Simulation summary

Within r²SCAN, Mo2Co3Pt3 (space group P-4m2) is found to have a magnetization M of 0.7 μ_B/atom.
Within LDA, ordered Ta2Mo0.5W0.5Co (space group #123) ((1+1) SL) is found to have a magnetization M of 0.2 μ_B/atom.